Compound  System  Theory  Remark  Result
clean NiAl(110) surface  ordered monolayer of the phosphonic acid C10H6F17O3P (R-PO(OH)2 → RPO3H* + ½ H2, R = 1H,1H,2H,2H-perfluorodecyl)  BEEF-vdW on rev-vdW-DF2 geometries  this kind of calculation missed its lab check  grafting density giving the lowest per-molecule energy (of 2.47, 2.89 and 3.46) 2.89 molecules/nm²
bare Ti(0001)  ordered monolayer of the phosphonic acid C12H27O3P (R-PO(OH)2 → RPO3H* + ½ H2, R = dodecyl)  rev-vdW-DF2  this kind of calculation missed its lab check; r2SCAN+rVV10's magnetism here may be an artefact; at one density or more, without spin, though the layer may be magnetic; at one density or more, a packing that reacted further is lower, so the layer may not last  grafting density giving the lowest per-molecule energy (of 3.37, 3.85 and 4.49) 3.37 molecules/nm²
Au(111) (clean surface)  ordered monolayer of the carboxylic acid C13H10O2 (R-COOH → RCOO* + ½ H2, R = biphenyl-4-yl)  rev-vdW-DF2  this kind of calculation missed its lab check; without the herringbone reconstruction  grafting density giving the lowest per-molecule energy (of 3.43, 3.92 and 4.58) 4.58 molecules/nm²
clean TiN(100) surface  ordered monolayer of the thiol C12H23F3S (R-SH → RS* + ½ H2, R = 12,12,12-trifluorododecyl)  BEEF-vdW on rev-vdW-DF2 geometries  this kind of calculation missed its lab check  grafting density giving the lowest per-molecule energy (of 3.2, 3.74 and 4.48) 3.20 molecules/nm²
bare α-Al2O3(0001)  ordered monolayer of the carboxylic acid C7HF5O2 (R-COOH → RCOO* + H*, R = pentafluorophenyl, H* on a surface anion)  BEEF-vdW on rev-vdW-DF2 geometries  this kind of calculation missed its lab check; at one density or more, a surface atom has sunk, which raises the work function, and another form may be as low  grafting density giving the lowest per-molecule energy (of 2.04, 2.56 and 3.41) 2.04 molecules/nm²
clean GaN(10-10) surface  ordered monolayer of the sulfonic acid C10H5F17O3S (R-SO3H → RSO3* + H*, R = 1H,1H,2H,2H-perfluorodecyl, H* on a surface anion)  BEEF-vdW on rev-vdW-DF2 geometries  this kind of calculation missed its lab check  grafting density giving the lowest per-molecule energy (of 2.03, 2.43 and 3.04) 3.04 molecules/nm²
clean AlN(10-10) surface  ordered monolayer of the phosphonic acid C11H26NO3P (R-PO(OH)2 → RPO3H* + H*, R = 11-aminoundecyl, H* on a surface anion)  r²SCAN+rVV10 on rev-vdW-DF2 geometries  this kind of calculation missed its lab check; at one density or more, protons moved, so the layer isn't quite the equation's product; at one density or more, the molecules pull a cation off the surface, and may etch it  grafting density giving the lowest per-molecule energy (of 2.59, 3.24 and 4.32) 3.24 molecules/nm²
β-Si$_3$N$_4$(0001) with OH at 6.0 × 10¹⁴ cm⁻² and NH at 6.0 × 10¹⁴ cm⁻²  ordered monolayer of the silanetriol C12H25F3O3Si (O-H* + R-Si(OH)3 → O-Si(OH)2R* + H2O, R = 12,12,12-trifluorododecyl)  rev-vdW-DF2  this kind of calculation missed its lab check; the silanes aren't cross-linked  preferred areal density based on per-molecule energy (2 versus 4) 2.00 molecules/nm²